{"formula": "gas-phase electron-impact dissociative ionization RuI₂(CO)₃ + e⁻ → CO⁺ + RuI₂(CO)₂ + 2e⁻", "xc": "B2GP-PLYP-D3(BJ)//ωB97X-D3(BJ)", "remark": "not checked against measurements", "thermochemical threshold E_th(0 K) [eV]": 15.33}
{"formula": "gas-phase electron-impact dissociative ionization Mo(NH₂)₃ + e⁻ → NH₂⁺ + Mo(NH₂)₂ + 2e⁻", "xc": "CCSD(T)//ωB97X-D3(BJ)", "remark": "not checked against measurements", "thermochemical threshold E_th(0 K) [eV]": 14.71}
{"formula": "the gas-phase dissociative ionization e⁻ + TeHPh → TePh + H⁺ + 2 e⁻", "xc": "CCSD(T)//ωB97X-D3(BJ)", "remark": "not checked against measurements", "thermochemical threshold E_th(0 K) [eV]": 16.25}
{"formula": "gas-phase electron-impact dissociative ionization e + AlH₂I → AlH₂⁺ + I + 2e", "xc": "B2GP-PLYP-D3(BJ)//ωB97X-D3(BJ)", "remark": "not checked against measurements", "thermochemical threshold E_th(0 K) [eV]": 10.66}
{"formula": "the gas-phase dissociative ionization e⁻ + C2H5Cl → CH2ClCH2 + H⁺ + 2 e⁻", "case": "parent molecule: chloroethane", "xc": "CCSD(T)//ωB97X-D3(BJ)", "thermochemical threshold E_th(0 K) [eV]": 17.90}
{"formula": "gas-phase ion-pair process e⁻ + TiCl₃(OH) → TiCl₃⁺ + OH⁻ + e⁻", "xc": "r2SCAN-D4//ωB97X-D3(BJ)", "remark": "not checked against measurements", "thermochemical threshold E_th(0 K) [eV]": 11.63}
{"formula": "Ge⁺ + NH₂ + 2e⁻ product channel in the electron ionization of gas-phase Ge(NH₂)", "xc": "PBE0-D3(BJ)//ωB97X-D3(BJ)", "remark": "not checked against measurements", "thermochemical threshold E_th(0 K) [eV]": 11.43}
{"formula": "gas-phase dissociative electron attachment e⁻ + AlHMeCl → AlHCl + CH3⁻", "xc": "r2SCAN-D4//ωB97X-D3(BJ)", "remark": "not checked against measurements", "thermochemical threshold E_th(0 K) [eV]": 3.38}
{"formula": "dissociative electron attachment to gas-phase SiClBrI yielding I⁻ and SiClBr", "xc": "CCSD(T)//ωB97X-D3(BJ)", "remark": "not checked against measurements", "thermochemical threshold E_th(0 K) [eV]": -1.61}
{"formula": "gas-phase dissociative electron attachment e⁻ + TiCpH2 → TiCpH + H⁻", "xc": "PBE0-D3(BJ)//ωB97X-D3(BJ)", "remark": "not checked against measurements", "thermochemical threshold E_th(0 K) [eV]": 1.73}
{"formula": "gas-phase dissociative ionization e⁻ + ZnH(hmds) → Zn(hmds) + H⁺ + 2 e⁻", "case": "hmds: bis(trimethylsilyl)amido", "xc": "PBE0-D3(BJ)//ωB97X-D3(BJ)", "remark": "not checked against measurements", "thermochemical threshold E_th(0 K) [eV]": 16.99}
{"formula": "gas-phase dissociative electron attachment e⁻ + InH2(iPr) → InH(iPr) + H⁻", "xc": "PBE0-D3(BJ)//ωB97X-D3(BJ)", "remark": "not checked against measurements", "thermochemical threshold E_th(0 K) [eV]": 2.24}